Simulation summary

Crystal; Symmetry; System; Theory; Remark; eQV_zz/h (⁶⁷Zn) [MHz]; Spin density integrated over the atom's Voronoi cell [electrons]
wurtzite zinc oxide; P63mc, hexagonal; N substituting for O (NO), charge +1, spin 1, about C1 symmetry, nucleus: Zn with 3 O at 1.92 Å and 1 N at 2.19 Å, 2.19 Å from the atom with the most spin, mean of 2 alike; r2SCAN on HSE06 geometries; this charge is never the stable one; 42.6; 0.054